DFT results

Formula; System; Theory; Remark; Result
OH-terminated α-cristobalite SiO2(101) bearing 4.9 single Si–OH groups per square nanometer; "C atom (in C6H20GeHfN3O3; bonded to 3 H and N; one of 6 alike) of the adsorbed product of the step Ge-O-H* + Hf(NMe2)4 → Ge-O-Hf(NMe2)3* + HNMe2 (earlier: GeCl4 binds at O-H and loses Cl as HCl, then H2O replaces the grafted group's Cl with OH, releasing HCl (three times)), coverage 0.61 × 10¹⁴ cm⁻²"; r²SCAN+rVV10; the product may have lower forms; "shortest bond length C-H 1.09 Å; longest bond length C-H 1.10 Å; bond length C-N 1.46 Å; height above the adsorbate-free surface's top heavy atom 4.1 Å"
Ru(0001) (clean surface); C atom (bonded to 3 H and C) of intact adsorbed Si(nPr)Cl3, coverage 0.99 × 10¹⁴ cm⁻²; r²SCAN+rVV10; at best metastable, as a reacted form is lower; "shortest bond length C-H 1.09 Å; longest bond length C-H 1.10 Å; bond length C-C 1.52 Å; height above the adsorbate-free surface's top heavy atom 3.6 Å"